Si(100)-(2×1) surface with every surface dimer terminated by one H per atom, etch step (*Si)2SiCl2 + Cl(g) → (*Si)SiCl3 + *Si• (Cl• breaking the Si-Si back bond; once the site has reacted with 1 HCl), 1.18 nm² supercell by HSE06-D3(BJ)//r²SCAN+rVV10 with a CCSD(T) cluster correction (remark: not checked against measurements; the path was followed in a higher electronic state; without the halogen atom's spin-orbit coupling) -> energy of reaction, separated reactants to product -1.74 eV
amorphous SiO2 with 4.1 OH per nm², reaction [C2H3O2]* + Ru(EtCp)(dmpd) → dmpd* + [C2H3O2]Ru(EtCp) (Ru(EtCp)(dmpd) = (2,4-dimethylpentadienyl)(ethylcyclopentadienyl)ruthenium) at a full inhibitor layer of acetic acid (bound by AcOH + OH* → C2H3O2* + H2O; 3.4 per nm²), less one molecule per cell,, 1.45 nm² cell by ωB97M-V//r²SCAN+rVV10 (remark: not checked against measurements; one patch of a glass that a learned potential made; the slab has a lower form) -> reaction energy between isolated reactants and isolated products 1.91 eV
reaction MoCp2Cl2* + Si(CH3)3* → MoCp2Cl* + SiCl(CH3)3* on Mo(110) by r²SCAN+rVV10//rev-vdW-DF2 (remark: this method puts whole depositions too far uphill) -> ΔE_rxn (species adsorbed separately) -1.65 eV
a-HfO₂ slab with 6.7 surface OH per nm², reaction O-H* + HfCp(NMe2)3 → O-Hf(C5H5)(NMe2)2* + HNMe2 (HfCp(NMe2)3 = (cyclopentadienyl)tris(dimethylamido)hafnium) at a full inhibitor layer of butanethiol (bound by BuSH + OH* → C4H9S* + H2O; 3.3 per nm²), less one molecule per cell,, surface cell area 1.19 nm² by ωB97M-V//r²SCAN+rVV10 (remark: not checked against measurements; one patch of a glass that a learned potential made; the separated products may be too high) -> reaction energy between isolated reactants and isolated products -1.57 eV
W(110) with a terrace O density of 3.5 per nm², etch step *WO2 + *O → WO3(g) (the W is an adatom, and takes O from the terrace), 1.13 nm² supercell by RPBE//r²SCAN+rVV10 (remark: not checked against measurements) -> ΔE to the separated products 4.85 eV, energy change of the surface reaction up to the adsorbed products, without desorption 0.62 eV, E_des of the gaseous product 4.22 eV
fluorinated α-Al₂O₃ (0001) surface with an F coverage of 15.3 nm⁻², ligand transfer F* + BBr3 → Br* + BFBr2, which hands Br to a top Al atom (originally bonded to 3 O and 3 F), 1.37 nm² supercell by rev-vdW-DF2//r²SCAN+rVV10 (remark: not checked against measurements; a surface atom is also pulled from its site) -> E(adsorbed products) − E(separated reactants) 1.52 eV
decomposition of adsorbed IrO(acac) to adsorbed Ir(acac) and an adsorbed O atom on Ir(111), acac: acetylacetonate by RPBE//rev-vdW-DF2 (remark: this method puts whole depositions too far uphill) -> ΔE_rxn (species adsorbed separately) 0.37 eV
decomposition of surface-bound HCOOH to surface-bound COOH and hydrogen adatom on Ru(101̄5) by optB88-vdW//rev-vdW-DF2 (remark: not checked against measurements) -> ΔE_rxn (species adsorbed separately) -0.53 eV
F atom transfer from adsorbed TaF₃ to the Al-terminated Al₃Ta(110) surface, leaving TaF₂* by r²SCAN+rVV10//rev-vdW-DF2 (remark: this method puts whole depositions too far uphill) -> ΔE_rxn (species adsorbed separately) 0.36 eV
the reaction CH3CH(CH3)NC(CH3)NC(CH2)CH3* + O* → CH3CH(CH2)NC(CH3)NC(CH2)CH3* + OH* on Cu(111) by optB88-vdW//rev-vdW-DF2 (remark: not checked against measurements) -> ΔE_rxn (species adsorbed separately) 0.19 eV
reaction SiCl* + H* → HCl* + Si* on Si-terminated C49-TiSi2(021) (axes a < c < b) by optB88-vdW//rev-vdW-DF2 (remark: not checked against measurements) -> ΔE_rxn (species adsorbed separately) 1.40 eV
surface reaction CHCHCHCCHCHC* + O* ⟶ CCHCHCCHCHC* + OH* on the Rh(211) slab by optB88-vdW//rev-vdW-DF2 (remark: not checked against measurements) -> ΔE_rxn (species adsorbed separately) -0.68 eV